Within r2SCAN molecular dynamics, one impact of a neutral 4 eV Xe atom on clean Pt(111) (polar angle of incidence 45°, impact parameters of 1.09 Å and 1.00 Å with respect to two first-layer Pt atoms, surface temperature 0 K, depth counted downward from the top host atom) (remark: one trajectory, not a mean) is found to have an E$_{kin}$ of the projectile at 148.6 fs of 1.79 eV, an E$_{kin}$ of the projectile at 178.6 fs of 1.93 eV, an E$_{kin}$ of the projectile at 214.6 fs of 2.28 eV, an E$_{kin}$ of the projectile at 250.6 fs of 2.40 eV, an E$_{kin}$ of the projectile at 322.6 fs of 2.38 eV and an E$_{kin}$ of the projectile at 358.6 fs of 2.35 eV. Within r2SCAN molecular dynamics, one impact of a neutral 14 eV Ar atom on (0001) surface of graphite (polar angle of incidence 60°, impact parameters of 1.79 Å and 1.37 Å with respect to two first-layer C atoms, surface temperature 0 K, depth counted downward from the top host atom) (remark: one trajectory, not a mean) is found to have an E$_{kin}$ of the projectile at 1.3 fs of 14.03 eV, an E$_{kin}$ of the projectile at 9.2 fs of 13.98 eV, an E$_{kin}$ of the projectile at 17.1 fs of 13.80 eV, an E$_{kin}$ of the projectile at 25.1 fs of 13.34 eV, an E$_{kin}$ of the projectile at 33.3 fs of 12.24 eV and an E$_{kin}$ of the projectile at 42 fs of 10.60 eV. Within r2SCAN molecular dynamics, one impact of a neutral 8 eV He atom on clean W(100) (normally incident, aimed 1.63 Å from a top-layer W atom and 1.06 Å from one 1.5 Å deep, substrate temperature 0 K, depths relative to the highest substrate atom, negative above it) (remark: one trajectory, not a mean) is found to have an E$_{kin}$ of the projectile at 0.7 fs of 7.95 eV, an E$_{kin}$ of the projectile at 4 fs of 7.83 eV, an E$_{kin}$ of the projectile at 7.4 fs of 7.53 eV, an E$_{kin}$ of the projectile at 10.8 fs of 6.83 eV, an E$_{kin}$ of the projectile at 14.6 fs of 5.32 eV and an E$_{kin}$ of the projectile at 19 fs of 3.49 eV. One impact of a neutral 25 eV Ar atom on bare m-HfO$_2$(-111) surface (incident along the normal, aimed at a point 0.1 Å from the highest atom, which is O, on a line that passes 0.10 Å from O at the top and 1.82 Å from Hf 0.9 Å below the top, slab at 0 K, depths below the host's highest atom, negative above it) was studied in r2SCAN molecular dynamics (remark: one trajectory, not a mean), where its E$_{kin}$ of the projectile at 1.2 fs equals 25.00 eV, its E$_{kin}$ of the projectile at 7.1 fs equals 24.84 eV, its E$_{kin}$ of the projectile at 13.1 fs equals 23.08 eV, its E$_{kin}$ of the projectile at 19.7 fs equals 13.70 eV, its E$_{kin}$ of the projectile at 21.3 fs equals 10.62 eV and its E$_{kin}$ of the projectile at 35.2 fs equals 0.82 eV. One impact of a neutral 35 eV Ar atom on clean Cu(111) (projectile launched perpendicular to the surface, aimed to miss one top-layer copper atom by 0.71 Å and another by 1.90 Å, 0 K target, depths taken from the highest host atom, negative above it) was studied in r2SCAN molecular dynamics (remark: one trajectory, not a mean), where its E$_{kin}$ of the projectile at 1 fs equals 35.02 eV, its E$_{kin}$ of the projectile at 6 fs equals 34.98 eV, its E$_{kin}$ of the projectile at 11 fs equals 34.75 eV, its E$_{kin}$ of the projectile at 16 fs equals 33.53 eV, its E$_{kin}$ of the projectile at 21.3 fs equals 25.00 eV and its E$_{kin}$ of the projectile at 25.2 fs equals 10.58 eV.